Within DFT (r2SCAN), Np2Au3Al4Si2 (No. 65) is found to have a magnitude of the Np spin magnetic moment with spin-orbit coupling of 3.54 μB and a total spin magnetic moment with spin-orbit coupling of 7.78 μB per formula unit.
Within DFT (r2SCAN), VPdAu (C2/c) is found to have a modulus of rigidity of 62.0 GPa, an elastic modulus (E) of 164 GPa, a Poisson's coefficient ν of 0.33, a mass density of 12.7 g/cm3, an incompressibility K of 154 GPa and a universal anisotropic index of 2.1.